Q: What does BEEF-vdW on rescaled rev-vdW-DF2 geometries give for nitrogen incorporated at one Si lattice site 3.1 Å beneath the PtSi(011) surface (Si-terminated) (axis convention b < a < c, N relaxes away from the substitutional site) (remark: the same calculation in rev-vdW-DF2 missed its lab check on pure metals; a host atom moved far off its site; metastable, as the impurity lies lower away from the site; reference state: a whole plane shifted sideways, so it may depend on the slab's size)?
A: The segregation energy (from the like site 5.1 Å deep, negative if this site is favored) is 0.01 eV.

Task: estimate the RPBE on rescaled rev-vdW-DF2 geometries result for As in place of one Co atom 0.1 Å below the Co/Si-terminated CoSi(100) surface (remark: the same calculation in rev-vdW-DF2 missed its lab check on pure metals; metastable, as the impurity lies lower away from the site).
Answer: segregation energy (from the like site 4.3 Å deep, negative if this site is favored) -3.91 eV

Q: What does r2SCAN (VASP) give for Pb on Ge's site at the coherent twin boundary on (111) in Ge [Fd-3m] (charge 0) (remark: not checked against measurements)?
A: The segregation energy (on the site nearest the fault plane, negative if bound) is -0.048 eV.

Task: estimate the r2SCAN meta-GGA result for substitutional Sc on the Ir sublattice at an anti-phase boundary on (110) in IrAl [Pm3̄m] (fault vector 1/2[11̄1], slid laterally off the ideal configuration) (remark: not checked against measurements).
Answer: segregation energy (on the site nearest the fault plane, negative if bound) -1.193 eV